crystal & symmetry & case & theory & remark & result \\
\hline
amorphous In-Zn oxide (In:Zn = 1:1) & - & O atom (neighbours Zn at 1.85 Å (which has 4 O), In at 2.13 Å (6 O), In at 2.19 Å (6 O); 3.82 Å from the defect) at an O vacancy (charge 0; the missing O was bonded to 4 In; nearest metals In at 1.7 Å, In at 2.2 Å, In at 2.3 Å, In at 2.6 Å and Zn at 3.1 Å) & r2SCAN meta-GGA & not checked against measurements; a learned potential made the glass; includes a lasting rearrangement of the glass; with the core hole its sign may differ & ΔEB(O 1s, initial state) with respect to the pristine-film O average -0.49 eV; initial-state ΔBE(O 1s) vs. the same atom without the defect -0.55 eV \\
L12 Al3Sc(111) / MnP-type NiSi(010) junction & - & listed from the bottom up, strained by up to 1.9%, each crystal's close-packed rows turned from the last one's by 14° & r2SCAN meta-GGA & this method missed its lab check; an idealized interface & NiSi-on-Al3Sc work of adhesion 2.67 J/m^2 \\
β-Si3N4(0001) surface with 6.0 NH2/nm² and 6.0 NH/nm² & - & reaction N-ZrCl3* + NH3 → N-ZrCl2(NH2)* + HCl (co-reactant's ligand exchange; following N-H* + ZrCl4 → N-ZrCl3* + HCl; the grafted Zr is bonded to one N and three NH2 of the surface), 1.50 nm² surface cell & transition-state theory on r2SCAN+rVV10 & this method missed its lab check on barriers; the products lie above the transition state; the saddle may be that of another motion & log10(rate/s⁻¹) per free site from the gas at 1 Torr, 100 °C -8.0; log10(rate/s⁻¹) per free site from the gas at 1 Torr, 200 °C -5.6; log10(rate/s⁻¹) per free site from the gas at 1 Torr, 300 °C -3.9; log10(rate/s⁻¹) per free site from the gas at 1 Torr, 400 °C -2.7; log10 of the rate coefficient in s⁻¹ for crossing the barrier out of the adsorbed state at 100 °C -4.5; log10 of the rate coefficient in s⁻¹ for crossing the barrier out of the adsorbed state at 200 °C -0.9 \\
zinc-blende aluminium antimonide & - & interstitial hydrogen atom (H_i), BTE-RTA, T = 300 K, q = -1, n_def = 1e20 cm⁻³, carrier-phonon scattering not included & HSE06 (partly with r2SCAN force constants) + T-matrix and Boltzmann transport & the same calculation in r2SCAN missed its lab check on dopants that give free carriers; the defect's scattering is probably a little low; rough, as an atom is too loosely held to be harmonic & frequency at which the cumulative κL reaches 50% of its total 1.1 THz; phonon mean free path (MFP) at which cumulative κ reaches 50% of the total 630 nm \\
insertion reaction WCl5 + SiH2 → W(SiH2Cl)Cl4 in the gas phase & - & - & r2SCAN-D4//ωB97X-D3(BJ) & the same calculation in ωB97M-V missed its lab check on transition metals' reaction enthalpies; strong spin-orbit coupling is left out; the bond is only partly broken in the product & enthalpy of reaction at 298 K -258.5 kJ mol⁻¹ \\
pristine TiN(100) & - & reaction [C2H6N]* + Ru(PhEt)(Et-chd) → [C2H6N]Ru(PhEt)* + Et-chd (Ru(PhEt)(Et-chd) = (1-ethyl-1,4-cyclohexadiene)(ethylbenzene)ruthenium) at a full inhibitor layer of bis(dimethylamino)dimethylsilane (bound by SiMe2(NMe2)2 → SiC4H12N* + C2H6N*; 1.1 per nm²), 1.78 nm² supercell & rev-vdW-DF2//r2SCAN+rVV10 & not checked against measurements; from a constrained structure, not a true saddle; its electronic state is in doubt & energy barrier with respect to the adsorbed state 3.14 eV \\
H⁻ + CFBrI⁺ ion-pair channel of gas-phase CHFBrI under electron impact & - & - & ωB97M-V//ωB97X-D3(BJ) & not checked against measurements & thermochemical reaction threshold ΔE(0 K) 11.08 eV \\
4H-SiC & P63mc & Ga on Si's site, on the 2b site with 4 C neighbours at a mean 1.89 Å & r2SCAN meta-GGA & - & net atomic charge of Ga from Bader analysis, defect charge state -1 1.31 e \\
amorphous oxide with a metal composition of In:Ga:Zn = 2:2:1 & - & In atom (bonded to 6 O at 2.08 to 2.26 Å), sample 2, generated by quenching, no defect introduced & HSE06 on r2SCAN geometries & such values missed their lab check, which had only other elements; a learned potential made the glass & C_Q(¹¹⁵In) -255 MHz \\
a 6-atom Cu cluster on α-cristobalite SiO2(101) with 4.9 Cl per nm² & - & lowest form found, unreacted with the surface & r2SCAN+rVV10 & this method missed its lab check & −E_form per atom of the adsorbed cluster, relative to isolated adatoms (positive = stable) 2.00 eV; reaction energy for cluster(N) → cluster(N−1) + isolated adatom, all adsorbed 2.75 eV; ΔE per atom relative to bulk metal 1.84 eV; average binding energy per atom of the supported cluster, free-atom reference (positive = bound) 2.30 eV; fragmentation energy into adsorbed clusters of 3 and 3 atoms 3.27 eV \\
one Y atom on free-standing monolayer 1T-HfSe2 with one Se vacancy in the upper face & - & - & HSE06+rVV10 on r2SCAN+rVV10 geometries & the same calculation in r2SCAN+rVV10 missed its lab check; may not be converged & transition-state energy for penetration relative to the free atom -2.15 eV; transition-state energy for passing through the sheet, relative to an adatom on the pristine sheet 1.99 eV \\
aqueous-phase ligand substitution [HfF3(H2O)5]⁺ + F⁻ → [HfF4(H2O)2] + 3 H2O & - & - & PBE0-D3(BJ)/SMD//B3LYP-D4 with no outer waters & the same calculation in ωB97M-V/SMD missed its lab check; the method's mean absolute error on like measurements is 8.8 log units; a structure keeps a stray imaginary mode & log10 of the stability constant at 25 °C 26.5 \\
isolated Cl⁰–Te⁰ atom pair & - & for the lowest state found, signed by the polarity of the tellurium end & scalar-relativistic r2SCAN & - & electric dipole moment μ(r = 1.2 Å) -2.48 D; electric dipole moment μ(r = 1.3 Å) -2.50 D; electric dipole moment μ(r = 1.4 Å) -2.34 D; electric dipole moment μ(r = 1.5 Å) -2.05 D; electric dipole moment μ(r = 1.6 Å) -1.71 D; electric dipole moment μ(r = 1.8 Å) -0.91 D \\
BH2F(ads) → BHF(ads) + H(ads) on the Mo(110) surface & - & - & RPBE//rev-vdW-DF2 & the top lies below the separated reactants or products & reaction barrier measured from the adsorbed reactant -0.05 eV; transition-state energy relative to the gas-phase reactant -1.53 eV \\
the gas-phase dissociation HfF3(NH2)⁻ → HfF2(NH2)⁻ + F & - & - & ωB97M-V//ωB97X-D3(BJ) & not checked against measurements & E_diss at 0 K 6.17 eV \\
an N vacancy near the interface of SiO2 on GaN(1-100) & - & 1.8 Å into the GaN from interface 2, at a site bonded to 4 Ga & r2SCAN meta-GGA & one site in one model; shallow levels aren't counted; the defect moves or rebonds away from this site & stable charge from the valence band maximum to the conduction band minimum of GaN 1 e \\
one F atom replacing one O atom in amorphous In-Ga-Zn oxide (In:Ga:Zn atomic ratio 5:1:3) & - & fourfold O site in the pristine host with Zn at 2.10 Å and In at 2.10, 2.12 and 2.33 Å, EF = EC, ½F2 and ½O2 as references & HSE06 (relaxed in HSE06) & a learned potential made the glass; not checked against measurements; one site in one model; the ion has left its site, so it's more like an interstitial near a neutral vacancy & formation energy of the defect in the -1 charge state 0.48 eV \\
substitutional OH on the Se site in freestanding single-layer 1T-HfSe2 & - & - & r2SCAN+rVV10+SOC & a shallow level, mostly set by the cell's size; depends on the cell's size; one charge is never the lowest in HSE06 (negative U); such values missed their lab check & transition level ε(+1/0) measured from the VBM 0.61 eV; transition level ε(+1/0) measured down from the CBM 0.18 eV; (+1/0) transition level referenced to vacuum -5.11 eV \\
gas-phase DEA reaction RuF2(CO)2 + e⁻ → RuF(CO)2 + F⁻ & - & - & CCSD(T)//ωB97X-D3(BJ) & not checked against measurements; a ground state's spin is unsure & thermochemical reaction threshold ΔE(0 K) -0.04 eV \\
single Pd atom on freestanding 1T-HfSe2 monolayer with two Se vacancies at nearest sites on opposite faces & - & transition state for permeation through the layer & r2SCAN+rVV10 & - & normal distance to the central plane of the 2D layer 0.23 angstrom; q_Bader(Pd) -0.89 e; Hirshfeld magnetic moment of Pd 0.01 μ_B; total magnetic moment 0 μ_B; minimum Pd–Hf separation 2.53 angstrom; structural deformation energy of the sheet 0.32 eV \\
amorphous HfO2 with 6.7 OH per nm² & - & MoO2Cl2 adsorbed on a full inhibitor layer of (dimethylamino)trimethylsilane (bound by SiMe3(NMe2) + H* → SiC3H9* + C2H7N; 2.5 per nm²), 1.19 nm² cell & optB88-vdW//r2SCAN+rVV10 & not checked against measurements; one patch of a glass that a learned potential made & ΔE_ads for the molecularly adsorbed state (negative = stable) -1.09 eV \\
elementary step SiHOCH(CH2N(CH3)2)(CH3)* → SiH* + dmap* over Ni-terminated δ-Ni2Si(100) in the b < a < c setting & - & dmap: 1-dimethylamino-2-propoxide & harmonic transition-state theory on rev-vdW-DF2 & this method missed its lab check on barriers & log10 k_fwd (s⁻¹) at 200 °C 3.0; log10 k_fwd (s⁻¹) at 300 °C 4.7; log10 k_fwd (s⁻¹) at 400 °C 5.8; log10 of the backward rate constant in site⁻¹ s⁻¹ at 300 °C and unit coverages 6.2 \\
amorphous oxide with a metal composition of In:Ga:Zn = 4:1:1 & - & In atom (neighbours O at 2.05, 2.09, 2.19, 2.19, 2.20 and 2.26 Å; nearest metal Zn at 3.03 Å), sample 3, generated by quenching, no defect introduced & HSE06 ΔSCF on r2SCAN geometries & not checked against measurements; a learned potential made the glass & indium 3d core-level binding energy minus its mean value in the film without defects -0.50 eV \\
dissociative ionization of gaseous V(SH) by electron impact yielding V⁺ + SH + 2 e⁻ & - & - & r2SCAN-D4//ωB97X-D3(BJ) & not checked against measurements & thermochemical reaction threshold ΔE(0 K) 10.19 eV \\
CHCCCH2CHC* → CCHCH2CC* + CH* on Ir(111) & - & - & r2SCAN+rVV10//rev-vdW-DF2 & the same calculation in rev-vdW-DF2 missed its lab check & reaction barrier measured from the adsorbed reactant 1.27 eV \\
hydroxylated α-Al2O3(0001), with 15.3 bridging OH per nm² & - & band of the bend of OH bonded to two Al (the 2nd highest in wavenumber of 3 such; 2 modes per cell) at the reacting site after the step O-H* + MoF6 → O-MoF5* + HF, 1.4 nm² cell & rev-vdW-DF2 & not checked against measurements; the product may have lower forms & per-cell infrared absorption intensity for light polarized normal to the surface 29 km/mol \\
O_i in amorphous InGaZnO4 with a low mass density of 5.53 g/cm³ & - & peroxo site, q = 0 geometry: d(O–Ga) = 1.99 Å, d(O–Zn) = 2.10 and 2.43 Å, d(O′–Zn) = 1.98 and 2.01 Å & HSE06 (relaxed in HSE06) & a learned potential made the glass; not checked against measurements, and a related check on crystals missed; the RPA puts such levels lower in energy; one site in one model & transition level ε(0/−2) measured down from the CBM 1.03 eV \\
Si(100) (2×1) reconstructed surface with every dimer atom capped by one H & - & reaction Si-H* + Ge2H6 → Si-GeH3* + GeH4, 1.18 nm² supercell & optB88-vdW//r2SCAN+rVV10 & not checked against measurements & reaction energy (from the separated reactants to the separated products, with the product in its lowest form found) -0.19 eV \\
dissociation of adsorbed CH2NH into adsorbed CH2 and NH on the Si-terminated Mo5Si3(110) surface & - & - & optB88-vdW//rev-vdW-DF2 & not checked against measurements & ΔE_rxn (species adsorbed separately) -0.45 eV \\
amorphous In-Ga oxide (In:Ga = 1:5) & - & O atom (bonded to 3 Ga; 2.91 Å from the defect) at an O vacancy holding two H (charge 0; as two H on metals; the missing O was bonded to 3 Ga; nearest metals Ga at 2.0 Å, Ga at 2.0 Å, Ga at 2.5 Å, Ga at 3.2 Å and Ga at 3.6 Å) & HSE06 on r2SCAN geometries & such values missed their lab check; a learned potential made the glass & ¹⁷O QCC (C_Q) 4.89 MHz \\
an isolated pair of neutral O and Cl atoms & - & lowest electronic state found, positive if the Cl end is positive & scalar-relativistic r2SCAN & - & electric dipole moment μ(r = 0.1 Å) 3.23 D; electric dipole moment μ(r = 0.125 Å) 2.85 D; electric dipole moment μ(r = 0.15 Å) 2.43 D; electric dipole moment μ(r = 0.2 Å) 1.79 D; electric dipole moment μ(r = 0.25 Å) 1.46 D; electric dipole moment μ(r = 0.3 Å) 1.30 D \\
reaction Ru(cod)(CO)3* → Ru(cod)(CO)2* + CO* on Ru(0001) & - & cod: 1,5-cyclooctadiene & harmonic transition-state theory on rev-vdW-DF2 & this method missed its lab check on barriers; a ligand is bound by another atom than usual; the saddle is mainly another motion than the bond's breaking & log10 k_fwd (s⁻¹) at 200 °C 12.4; log10 k_fwd (s⁻¹) at 300 °C 12.5; log10 k_fwd (s⁻¹) at 400 °C 12.7 \\